Simulation summary

BiSb (bismuth antimonide) in P2/m, (3+3) SL
functional: DFT (PBE)
avg. distance from Bi to its 3 NNs: 3.070 angstrom
avg. distance from Sb to its 3 NNs: 2.992 angstrom